formula	symmetry	system	functional	remark	ΔE_sub [eV]
AsGa3PSb	P3m1	Se-on-P substitution (site 1 of 2), sublattice concentration 1/8	PET-OMat-S (machine-learned potential)	-	-0.07
Zr-Pd-Au compound ZrPd2Au	I4/mmm	Ag-on-Pd substitution, sublattice concentration 1/16	PBEsol	-	1.06
Cu2ZnSnS4	I-4	Ca substituting for Zn, 1 in 4	HSE06	doubtful: it includes the strain energy of another functional's geometry	-1.72
Cd3Mg2STe4	Cm	Sb-on-Mg substitution, sublattice concentration 1/6	r2SCAN	-	3.58
Ca-Y-Zn compound CaYZn10	Pmmm	Li-on-Zn substitution (site 2 of 5), sublattice concentration 1/20	PBEsol	-	0.04
cadmium zinc sulfide Cd5ZnS6	P31m	N-on-S substitution (site 1 of 3), sublattice concentration 1/18	PBEsol	-	3.57
barium chromium sulfide BaCrS2	P4/nmm	Fe-on-Cr substitution, sublattice concentration 1/8	SCAN+rVV10	doubtful: it includes the strain energy of another functional's geometry	0.59
orthorhombic CaO3Ti	-	Sr-on-Ca substitution, sublattice concentration 1/8	r2SCAN	-	0.23
HfTiB4	I-4m2	Ag substituting for Ti, 1 in 9	r2SCAN	doubtful	6.80
Ca-Mg-Cu-Sn compound Ca2MgCu3Sn4	C222	Hf-on-Ca substitution, sublattice concentration 1/6	PBEsol	-	1.85
Ba-Sr-Pd-Al compound BaSrPdAl	R3m	Ni-on-Al substitution, sublattice concentration 1/7	r2SCAN	-	0.83
Nb5WC2N4	P3m1	P substituting for N (site 4 of 4), 1 in 16	r2SCAN+SOC	-	3.01
AlAs2In3Sb2	P3m1	Se-on-Sb substitution (site 2 of 2), sublattice concentration 1/8	SOGGA	doubtful	-0.49
scandium palladium telluride ScPd5Te	P4/mmm	I-on-Te substitution, sublattice concentration 1/4	PET-OMat-S (machine-learned potential)	-	1.26
Cl2MoO2	-	F-on-O substitution (site 2 of 2) in a sheet, sublattice concentration 1/8	r2SCAN	-	-0.84
titanium tin bismuth nitride Ti4SnBiN2	P-6m2	Fe-on-Bi substitution, sublattice concentration 1/4	MACE-MPA-0 (machine-learned potential)	-	-0.30